DFT results

dissociative attachment process e + NiO(OH) → O⁻ + Ni(OH) in the gas phase by CCSD(T)//ωB97X-D3(BJ) (remark: not checked against measurements; spin-contaminated) => thermochemical threshold at 0 K 2.53 eV
Al-site Ru at the [1-10] symmetric tilt Σ3 (111) grain boundary in CsCl-type NiAl, Γ = 1/0.57 atoms/nm² by RPBE (remark: not checked against measurements) => solute segregation energy to the energetically preferred site from a substitutional site in bulk NiAl (negative if bound) -0.47 eV
the reaction CH3NC(CH2)NCH2* + O* → CH3NC(CH2)NCH* + OH* on Ru(10-11) by harmonic transition-state theory on RPBE//rev-vdW-DF2 => log10 of the forward rate constant in s⁻¹ at 200 °C, per site at unit coverages -1.5, log10 of the forward rate constant in s⁻¹ at 300 °C, per site at unit coverages 1.1, log10 of the forward rate constant in s⁻¹ at 400 °C, per site at unit coverages 2.9, log₁₀(k_−1/s⁻¹), reverse step, per site with θ = 1 for each reacting adsorbate, T = 300 °C 3.8
amorphous In-Ga oxide (In:Ga = 1:1), O atom (bonded to 2 In and 1 Ga; 2.98 Å from the defect) at an O vacancy holding one H (charge +1; as H on metal; the missing O was bonded to 2 In and 2 Ga; nearest metals In at 2.2 Å, Ga at 2.4 Å, Ga at 2.4 Å, In at 2.8 Å and Ga at 3.4 Å) by HSE06 on r²SCAN geometries (remark: such values missed their lab check; a learned potential made the glass) => NQCC C_Q for ¹⁷O -4.77 MHz
HfO₂:(Lu,Nb) in the polar Pca2₁ phase, on 3.12% and 3.12% of cation sites respectively, zero stress, single Hf₃₀LuNbO₆₄ SQS, homogeneous polarization switching via Pbcm, O ions crossing the cation planes by DFT-r2SCAN (remark: the same calculation in r2SCAN+rVV10 missed its lab check; real films switch at far lower fields) => intrinsic Ec from the steepest slope of the path (forward) 19.1 MV/cm, intrinsic Ec from the steepest slope of the path (backward) 19.4 MV/cm
two-atom system of uncharged Br and Lu in free space, most stable electronic state found by scalar-relativistic r²SCAN => HOMO level at 0.35 Å separation -5.66 eV, HOMO level at 0.4 Å separation -4.76 eV, HOMO level at 0.45 Å separation -4.44 eV, HOMO level at 0.5 Å separation -4.46 eV, HOMO level at 0.6 Å separation -6.04 eV, HOMO level at 0.7 Å separation -4.08 eV
bare Cu(111), methoxo(methyl)bis(methylcyclopentadienyl)hafnium adsorbed on a full inhibitor layer of pyridine (bound by pyridine → C5H4N* + ½ H2; 4.7 per nm²), less one molecule per cell,, 1.48 nm² cell by optB88-vdW//r²SCAN+rVV10 (remark: not checked against measurements) => adsorption energy of the intact molecule, negative when bound -1.22 eV
Mo [Im-3m], freestanding 0.47-nm-diameter nanowire oriented along the [111] direction, 3 atoms per unit cell by RPBE on rescaled r²SCAN geometries (remark: the relaxation wasn't fully converged; functionals differ widely on its moments; another spin state competes) => largest atomic moment, m_max 0.00 μB
the (301)[010] symmetric tilt grain boundary in rutile TiO2 by DFT-r2SCAN (remark: not checked against measurements; may depend on the cell's size) => work of separation, W_sep 2.08 J/m²
alpha-GaN, K(Ga) center, net magnetization 2 μB (q = 0), 1 μB (q = -1) by HISS (remark: the spin is unsure) => mass-weighted structural difference ΔQ = (Σ mi ΔR_i²)^½ between charge states 0 and -1 2.15 amu^½ Å, largest atomic displacement between the 0 and -1 charge states 0.16 Å
a single Ir adatom on Ir(110)-(1×2), with missing rows by transition-state theory on PBEsol with r²SCAN+rVV10's prefactor (remark: the same calculation in r2SCAN+rVV10 missed its lab check on barriers) => rate constant k_hop(25 °C) per path, easiest direction 3.3e-11 s⁻¹, rate constant k_hop(100 °C) per path, easiest direction 1.1e-06 s⁻¹, rate constant k_hop(250 °C) per path, easiest direction 0.17 s⁻¹, rate constant k_hop(400 °C) per path, easiest direction 130 s⁻¹
amorphous indium gallium zinc oxide with an atomic ratio of In:Ga:Zn = 2:1:1, hydroxyl's O at interstitial H (charge +1) by r²SCAN with a full core hole (remark: such values missed their lab check; a learned potential made the glass; some sites aren't minima in HSE06; some sites include a lasting rearrangement of the glass) => mean of 16 site-resolved O K-edge NEXAFS onsets (threshold of 0.25 Mb, spectra broadened by 1 eV and calibrated to the experimental peak of ZnO) 533.46 eV, minimum O K-edge absorption onset over 16 sites (cross-section threshold 0.25 Mb, 1 eV broadening, calibrated to the measured ZnO peak) 532.90 eV, O K-edge XANES onset energy (maximum across 16 sites, 0.25 Mb cross-section criterion, 1 eV broadening, energy scale aligned with the measured ZnO peak) 534.26 eV, standard deviation (1σ) of the O K-edge absorption onset over 16 sites 0.39 eV, centroid of the O K-edge X-ray absorption spectrum between 528 and 548 eV, broadened by 1 eV, aligned to the experimental peak of ZnO and averaged over 16 sites 539.37 eV, centroid energy Ec of the O K-edge X-ray absorption spectrum (integration window 528–548 eV, 1 eV broadening, measured ZnO peak as energy calibrant, smallest value for 16 sites) 538.92 eV
1T-HfS₂ [P-3m1], Taᵢ center by r²SCAN+rVV10 with HSE06 band edges (remark: a lower state may be missing; not converged with the cell's size; spin-orbit coupling matters here, and is left out; less sure for a partly filled d or f shell; a charge may not be stable) => transition level (3+/4+) above Ev 0.59 eV, transition level (3+/4+) below Ec 1.26 eV
Si₂₈B₂₄N₅₄C₈H₁₀ model of amorphous SiBCN with 8 at.% hydrogen, reaction Si-C + H2O → Si-OH + H-C of one molecule with one Si-C bond, in the activated complex, from one site chosen for its low-lying saddle point, scissile bond 1.93 Å, target Si with a first shell of 3 N and 1 C, leaving C with 2 B and 2 Si at 95°, 112° and 129° to the scissile bond by r²SCAN+rVV10 (remark: the glass is a bond-switching model; other bonds change too; a higher saddle may lie on the way) => imaginary frequency ωi of the unstable mode in an otherwise rigid glass 56 cm⁻¹, Si–C distance for the scissile bond (attacked to departing atom) 2.91 Å, Si–O_mol distance at the attacked Si 1.67 Å, interatomic distance between the reacting molecule's O and the migrating H 0.99 Å, d(C_leaving–H_transferred) 2.05 Å
O at an interstitial site in amorphous In-Ga-Zn oxide (In:Ga:Zn = 4:1:1 at. ratio), at a site where it rests at charge 0 as a peroxide ion, with O bonded to In at 2.12 Å, Ga at 2.18 Å, and O bonded to Zn at 1.97 Å, In at 2.12 Å, Fermi level at the conduction band minimum, against ½O2 by DD-PBE0 (remark: a learned potential made the glass; not checked against measurements, and a related check on crystals missed; a single hole may be bound too weakly; one site in one model; includes a lasting rearrangement of the glass; a lower form of another sort isn't counted) => ΔEf (charge -1) -0.11 eV
amorphous SiO₂ surface with an OH density of 4.1 nm⁻², HfI4 adsorbed on a full inhibitor layer of acetic acid (bound by AcOH + OH* → C2H3O2* + H2O; 3.4 per nm²), 1.45 nm² of surface per supercell by transition-state theory on r²SCAN+rVV10 (remark: not checked against measurements; one patch of a glass that a learned potential made; the slab has a lower form; with estimated vibrations) => Arrhenius desorption activation energy of the intact molecule at 250 °C 1.45 eV, log10 A (s⁻¹), molecular desorption, 250 °C 17.7, log10(k_des/s⁻¹) for molecular desorption at 150 °C 0.4, log10(k_des/s⁻¹) for molecular desorption at 250 °C 3.7, log10(k_des/s⁻¹) for molecular desorption at 350 °C 5.9
beta-Si₃N₄ [P6₃/m], In(Si) center, q = -1 by DFT-r2SCAN => In off-site displacement Δr 0.10 Å
IrBaGe₃ [I4mm], r2SCAN-relaxed structure by r²SCAN with spin–orbit coupling => (ρ₀λ)_a, constant mean free path 25.6 ×10⁻¹⁶ Ω m², c-axis ρ₀λ figure of merit in the constant-mean-free-path approximation 15.6 ×10⁻¹⁶ Ω m², ρ0λ from the directionally averaged conductivity in the constant-mean-free-path approximation 21.0 ×10⁻¹⁶ Ω m²
gaseous SiHClI2, name: chlorodiiodosilane by r²SCAN-D4//ωB97X-D3(BJ) (remark: not checked against measurements) => adiabatic ionization energy (rearranged cation) 9.21 eV, adiabatic electron affinity 1.49 eV, first VDE of the corresponding monoanion 2.66 eV
H₃PO₄-promoted Si–N hydrolysis of the silicon nitride model cluster Si(NH₂)₂F-NH₂ in water, 3 additional explicit H₂O, etchant at 1 mol L⁻¹, alternative pathway (associative) rather than the lowest found by ωB97M-V/C-PCM//B3LYP-D4 (remark: this method missed its lab check; ωB97M-V's Si-N barriers are far below those from measured etch rates) => largest free energy barrier at 25 °C measured from the reactants or any preceding minimum 118.2 kJ mol⁻¹
gaseous InMe2(SiH3)⁺, doublet, cation of: dimethyl(silyl)indium by ωB97X-D3(BJ) => In–C distance (center to ligand) 2.099 Å, In-Si internuclear distance 2.895 Å, θ(C–In–C) 162 degrees, C-In-Si bond angle (min.) 97 degrees, largest ∠C–In–Si 101 degrees
Cl-terminated Si(100)-(2×1), one Cl per surface dimer atom, reaction Cl* + GeH4 → H* + GeH3Cl, 1.18 nm² of surface per supercell by ωB97M-V//r²SCAN+rVV10 (remark: r2SCAN+rVV10 missed its lab check on barriers) => transition-state energy relative to the adsorbed state 1.70 eV, apparent activation energy relative to the separated reactants 1.54 eV
HfSiO4 [I41/amd], Zn on Hf's site, in its lowest form at each charge by DFT-HSE06 (remark: not checked against measurements) => change in defect formation energy at -1.5% volumetric strain under hydrostatic deformation, charge state 0 49 meV, change in defect formation energy at +1.5% volumetric strain under hydrostatic deformation, charge state 0 -89 meV, ΔE_form (-2% biaxial strain, (001) plane, q = 0) -165 meV, ΔE_form (+2% biaxial strain, (001) plane, q = 0) -112 meV, ΔE_form (-1% strain, uniaxial stress ∥ [100], q = 0, most stable orientation) -61 meV, ΔE_form (+1% strain, uniaxial stress ∥ [100], q = 0, most stable orientation) -44 meV
Y single atom + 21.8° 5/7 tilt GB (B-B bonds) in free-standing h-BN monolayer by HSE06+rVV10 on r²SCAN+rVV10 geometries (remark: the same calculation in r2SCAN+rVV10 missed its lab check) => adsorption energy at the most stable site, relative to the isolated atom (positive = bound) 1.95 eV, saddle-point energy for permeation relative to the free atom 2.82 eV, energy of the most strongly bound site measured from the adatom state on the pristine sheet -1.42 eV, energy relative to an adatom on the pristine sheet at the transition state for passing through 3.35 eV